{"compound": "W(110) (bare) against a-Si3N4 terminated by NH2 at 4.3 per nm² and NH at 4.3 per nm²", "system": "initial uptake of Mo(CO)6 after the inhibitor benzenethiol (100 Pa; a full layer wherever it stays), precursor supplied at 10 Pa", "method": "transition-state theory on optB88-vdW//r2SCAN+rVV10 (no better than guessing on published processes)", "remark": "r2SCAN+rVV10 missed its lab check on sticking probabilities; first steps on ideal surfaces, not a film's selectivity; one patch of a glass that a learned potential made; the slab has a lower form; this approach missed its lab check on selectivity; uptake on W(110) is rough", "log10 uptake rate on W(110) minus log10 uptake rate on Si3N4 at 150 °C": 6.9, "log10 uptake rate on W(110) minus log10 uptake rate on Si3N4 at 250 °C": 5.2, "log10 uptake rate on W(110) minus log10 uptake rate on Si3N4 at 350 °C": 18.0}